Computed values

L12 FeCu3; optB88-vdW (remark: not the ground state); total magnetic moment per atom: 0.64 μ_B/atom
ordered Zr0.5Ti0.5Si (P21/m); GGA-PBEsol; atomic volume: 16.0 A^3/atom
CuAu-I ordered InGaAs2 (P-4m2), at 1.5 GPa; revTPSS; atomic volume: 25.0 A^3/atom
ordered Ga0.8Al0.2P (R3m); r²SCAN; formation energy: -0.57 eV atom⁻¹